Calculated properties

Compound; Space group; Case; Theory; Surface formation energy [J m⁻²]
Ba3Y2F12(211) slab; P4/mbm; -; DFT (r2SCAN); 0.57
NbPtSi; Pnma; (011) surface; DFT (r2SCAN); 2.25